Computed values

According to r2SCAN meta-GGA, an O vacancy near the interface of SiO2-on-Si(001) (structure model 2) (1.4 Å into the Si from interface 1, total charge 0, reaction: Si-Si + HF → Si-F + H-Si) (remark: one path at one site in one model; may include a change elsewhere in the stack; not checked against measurements) has a forward barrier of 1.49 eV, a reverse barrier of 1.92 eV and a reaction energy (final less initial state) of -0.43 eV.